DFT results

PET-OMat-S (machine-learned potential) run on Nb2Ru2CN in No. 6 finished: lowest optical phonon frequency at Γ (imaginary shown as negative) = 120.9 cm⁻¹